{"compound": "tellurobismuthite (Bi₂Te₃)", "system": "ultrathin sheet, 1 layer", "method": "r²SCAN+D3(BJ)", "mean electron effective mass [m_e]": 0.11}
{"compound": "cubic PbZr₃O₄F₆", "space_group": "Fm-3m", "method": "DFT (PBEsol)", "mean electron effective mass [m_e]": 1.06}
{"compound": "orthorhombic BaPbHfZrO₆", "space_group": "Pmmm", "method": "DFT (PBEsol)", "remark": "doubtful", "mean electron effective mass [m_e]": 0.64}
{"compound": "La3AgGeS7", "space_group": "P63", "method": "r2SCAN meta-GGA", "mean electron effective mass [m_e]": 1.01}
{"compound": "InGaAu2S6", "space_group": "P1", "method": "DFT (PBEsol)", "mean electron effective mass [m_e]": 0.77}
{"compound": "monoclinic MoWS₄", "space_group": "Cm", "system": "ultrathin sheet, 3 layers", "method": "DFT-LDA", "remark": "doubtful", "mean electron effective mass [m_e]": 0.82}
{"compound": "trigonal In₂SeS", "space_group": "P3m1", "method": "PBE+D3(BJ)", "mean electron effective mass [m_e]": 0.10}
{"compound": "orthorhombic ZrHf₂GeO₈", "space_group": "Pmm2", "method": "r2SCAN meta-GGA", "mean electron effective mass [m_e]": 0.66}
{"compound": "tetragonal Ga₄Sb₂AsP", "space_group": "P-42m", "method": "LAK", "mean electron effective mass [m_e]": 0.04}
{"compound": "trigonal CSiO₄", "space_group": "P321", "method": "DFT (PBE)", "remark": "doubtful", "mean electron effective mass [m_e]": 0.77}
{"compound": "monoclinic ZrPtS₂Se₂", "space_group": "Pm", "method": "DFT-LDA", "remark": "doubtful", "mean electron effective mass [m_e]": 0.51}
{"compound": "monoclinic Ti₂Si₂N₄SO", "space_group": "Cm", "method": "DFT (PBE)", "remark": "doubtful", "mean electron effective mass [m_e]": 2.59}
{"compound": "monoclinic Ge₃HfSi₂N₈", "space_group": "C2", "method": "DFT-LDA", "mean electron effective mass [m_e]": 0.40}
{"compound": "rhombohedral ScInGaAlS₆", "space_group": "R3", "method": "DFT (PBE)", "remark": "doubtful", "mean electron effective mass [m_e]": 0.82}
{"compound": "monoclinic Bi₂SbAsS₄I₄", "space_group": "Pm", "method": "GLLB-SC", "mean electron effective mass [m_e]": 0.40}
{"compound": "monoclinic AgAlCl₄", "space_group": "C2/m", "system": "ultrathin sheet, 2 layers", "method": "PBE+D3", "mean electron effective mass [m_e]": 0.40}
{"compound": "monoclinic LaLuSc₂Al₄O₁₂", "space_group": "C2/m", "method": "r2SCAN meta-GGA", "mean electron effective mass [m_e]": 1.28}
{"compound": "Mg5Cd2Se7", "space_group": "Immm", "method": "MS2", "mean electron effective mass [m_e]": 0.35}
{"compound": "triclinic Al₂Ga₄P₃As₃", "space_group": "P1", "method": "PBEsol+D3", "remark": "doubtful", "mean electron effective mass [m_e]": 0.35}
{"compound": "CdInGaSe4", "space_group": "I-4", "method": "DFT (PBE)", "mean electron effective mass [m_e]": 0.12}
{"compound": "monoclinic MgZn₂CdO₄", "space_group": "Pm", "method": "PBEsol+D3", "mean electron effective mass [m_e]": 0.19}
{"compound": "orthorhombic SiP₂", "space_group": "Pbam", "system": "ultrathin sheet, 2 layers", "method": "DFT-LDA", "mean electron effective mass [m_e]": 0.25}
{"compound": "monoclinic ZrGeSi₄N₈", "space_group": "Pm", "method": "rev-vdW-DF2", "mean electron effective mass [m_e]": 0.76}
{"compound": "monoclinic Ga₄Al₂As₃NP₂", "space_group": "C2", "method": "DFT (PBE)", "mean electron effective mass [m_e]": 0.07}
{"compound": "orthorhombic Na₂MgSeS", "space_group": "I2₁2₁2₁", "method": "DFT (PBEsol)", "mean electron effective mass [m_e]": 0.26}
{"compound": "orthorhombic MgZnSiO₄", "space_group": "Imma", "method": "DFT (PBE)", "mean electron effective mass [m_e]": 0.33}
{"compound": "Ga₈TeSe₃S₄", "system": "ultrathin sheet", "method": "DFT (PBE)", "mean electron effective mass [m_e]": 0.19}
{"compound": "W₂MoTe₂S₂Se₂", "system": "ultrathin sheet", "method": "DFT (PBEsol)", "remark": "doubtful", "mean electron effective mass [m_e]": 0.51}
{"compound": "Cd2MgZnSe4", "space_group": "Pm", "method": "DFT (PBEsol)", "mean electron effective mass [m_e]": 0.10}
{"compound": "ZrTiSeS5", "space_group": "Pm", "method": "vdW-DF-cx", "remark": "doubtful", "mean electron effective mass [m_e]": 0.77}
{"compound": "epsilon-InSe", "system": "ultrathin sheet, 2 layers", "method": "r²SCAN+rVV10", "mean electron effective mass [m_e]": 0.17}
{"compound": "HfCl4", "space_group": "P2/c", "method": "r²SCAN+D3(BJ)", "mean electron effective mass [m_e]": 2.52}